When FePt2Ni9 (Cmmm) (ε_biax = +3% in the (001) plane) is calculated with DFT (PBE), the mean atomic volume is 12 Å3/atom.
When GeSi3 (P3m1) is calculated with GFN1-xTB (tight binding), the mean atomic volume is 23 Å3/atom.
When Ni2Cu3 (C2/m) (ε_biax = -4.5% in the (001) plane) is calculated with DFT (r2SCAN), the mean atomic volume is 11 Å3/atom.
We ran revTPSS on TeSe2 (P4_32_12) and found that its mean atomic volume is 31 Å3/atom.